DFT results

TiGeO4 (space group Cmmm) / an optimally tuned hybrid with spin-orbit coupling / computed band gap: 3.32 eV
Sc2Ge (space group Pnma), (102) surface / r2SCAN meta-GGA / surface energy: 1.42 J/m2